Simulation summary

compound & space group & case & functional & result \\
\hline
BaSrTaSnO$_{6}$ & P4mm & m/n superlattice, m = 1, n = 1 & PBEsol & calculated energy band gap 0.00 eV \\
AgCuNiSn & Pm & 4 + 4 superlattice & MACE-MPA-0 (machine-learned potential) & mean atomic volume 15.6 Å3/atom \\
CoCuAs$_{2}$P$_{2}$ & P-1 & m/n superlattice, m = 2, n = 2 & MACE-MPA-0 (machine-learned potential) & K$_{0}$ 102 GPa \\
PdPtGeSi & P2$_{1}$ & m/n superlattice, m = 2, n = 2 & PBE & average distance from Pd to its 6 nearest neighbors 2.570 angstrom; average distance from Pt to its 6 nearest neighbors 2.573 angstrom \\
Fe$_{4}$MnPtPd$_{2}$ & Pmmm & m/n superlattice, m = 1, n = 1 & rSCAN & calculated energy band gap 0.00 eV \\
WS2 & P63/mmc & - & PBEsol & electron effective mass 0.48 m₀ \\
ZnCdSeTe & Pmm2 & m/n superlattice, m = 3, n = 3 & PBE+D3(BJ) & harmonic average of the effective mass of holes over crystal directions 0.153 m₀ \\
CdHg2Zn3S6 & Cm & - & MACE-MPA-0 (machine-learned potential) & Θ$_{D}$ (elastic) 234.9 K \\